First-principles data

ICl5 (Pm) by r2SCAN+rVV10 -> mean atoms-in-molecules (AIM) charge on I 1.13 e, mean atoms-in-molecules (AIM) charge on Cl -0.23 e
Zr4C2BiAs (P-6m2) by r2SCAN -> mean atoms-in-molecules (AIM) charge on Zr 1.69 e, mean atoms-in-molecules (AIM) charge on C -2.20 e, mean atoms-in-molecules (AIM) charge on Bi -0.93 e, mean atoms-in-molecules (AIM) charge on As -1.44 e
BaAu2Se2 (I41/amd) by r2SCAN+rVV10 -> mean atoms-in-molecules (AIM) charge on Ba 1.48 e, mean atoms-in-molecules (AIM) charge on Au -0.06 e, mean atoms-in-molecules (AIM) charge on Se -0.68 e
Zr5RuRh4 (P4/mmm) by r2SCAN -> mean atoms-in-molecules (AIM) charge on Zr 1.57 e, mean atoms-in-molecules (AIM) charge on Ru -1.57 e, mean atoms-in-molecules (AIM) charge on Rh -1.57 e
Lu5In3 (P63/mcm) by r2SCAN -> mean atoms-in-molecules (AIM) charge on Lu 1.24 e, mean atoms-in-molecules (AIM) charge on In -2.07 e
C20H20CuN10O8 (P-1) by r2SCAN+rVV10 -> mean atoms-in-molecules (AIM) charge on Cu 1.24 e, mean atoms-in-molecules (AIM) charge on C 0.45 e, mean atoms-in-molecules (AIM) charge on O -0.74 e, mean atoms-in-molecules (AIM) charge on N -0.92 e, mean atoms-in-molecules (AIM) charge on H 0.25 e
V2O4H (Pm) by r2SCAN+U -> mean atoms-in-molecules (AIM) charge on V 2.10 e, mean atoms-in-molecules (AIM) charge on O -1.20 e, mean atoms-in-molecules (AIM) charge on H 0.60 e
Sc6ZnSe3S2 (C2/m) by r2SCAN -> mean atoms-in-molecules (AIM) charge on Zn -1.93 e, mean atoms-in-molecules (AIM) charge on Sc 1.59 e, mean atoms-in-molecules (AIM) charge on Se -1.47 e, mean atoms-in-molecules (AIM) charge on S -1.61 e
Co6Al5Si (Cmmm) by r2SCAN -> mean atoms-in-molecules (AIM) charge on Co -1.74 e, mean atoms-in-molecules (AIM) charge on Al 2.06 e, mean atoms-in-molecules (AIM) charge on Si 0.11 e
Nb2TiB6 (P6/mmm) by r2SCAN -> mean atoms-in-molecules (AIM) charge on Ti 1.51 e, mean atoms-in-molecules (AIM) charge on Nb 1.42 e, mean atoms-in-molecules (AIM) charge on B -0.73 e
BiLaBa2O6 (R-3) by r2SCAN -> mean atoms-in-molecules (AIM) charge on Ba 1.59 e, mean atoms-in-molecules (AIM) charge on La 2.11 e, mean atoms-in-molecules (AIM) charge on Bi 2.57 e, mean atoms-in-molecules (AIM) charge on O -1.31 e
La2CrN3 (C2/c) by r2SCAN -> mean atoms-in-molecules (AIM) charge on La 1.77 e, mean atoms-in-molecules (AIM) charge on Cr 1.42 e, mean atoms-in-molecules (AIM) charge on N -1.65 e